{"compound": "Ba4Hf3O10", "space_group": "I4/mmm", "system": "+0.75% shear strain between [100] and [001]", "method": "DD-r2SCANH+SOC", "calculated smallest valence-to-conduction band gap at the same k-point [eV]": 6.226}
{"compound": "ZnCd5S2Te4", "space_group": "P3m1", "method": "hybrid DFT (HSE06)", "calculated smallest valence-to-conduction band gap at the same k-point [eV]": 1.055}
{"compound": "As1 Bi1 Se1 Te2", "space_group": "R3̄m", "method": "HISS+SOC", "calculated smallest valence-to-conduction band gap at the same k-point [eV]": 0.169}
{"compound": "zinc tin diphosphide", "space_group": "P4̄m2", "system": "under 2 GPa", "method": "DD-RSH-CAM", "calculated smallest valence-to-conduction band gap at the same k-point [eV]": 1.372, "experiment": "ZnSnP2 (chalcopyrite, I-42d): band gap = 1.45 eV (300 K, direct, undoped)"}
{"compound": "Cd4SeTe3", "space_group": "Pm", "system": "-1.5% biaxial strain in the (001) plane", "method": "TPSSh", "calculated smallest valence-to-conduction band gap at the same k-point [eV]": 1.242}
{"compound": "AgAl3P2Se2", "space_group": "P-4m2", "method": "DFT (r2SCAN)", "calculated smallest valence-to-conduction band gap at the same k-point [eV]": 1.754}
{"compound": "magnesium metasilicate", "space_group": "C2/m", "method": "RS-DDH", "calculated smallest valence-to-conduction band gap at the same k-point [eV]": 8.486, "experiment": "MgSiO3 (enstatite, Pbca): band gap = 8.8 eV (300 K, normal-incidence specular reflectance)"}
{"compound": "Cl6 K1 Mg1 P1", "space_group": "P312", "system": "+3.6% equibiaxial strain in (101̄0), other strain components zero", "method": "hybrid DFT (HSE06)", "calculated smallest valence-to-conduction band gap at the same k-point [eV]": 4.218}